Computed values

[SCAN] tetragonal Mn2Sb (P4/nmm): net spin moment = 0.3 Bohr magnetons per atom [experiment: saturation moment per atom 0.624 μB (Cu2Sb (C38) type, extrapolated to 0 K, magnetization)]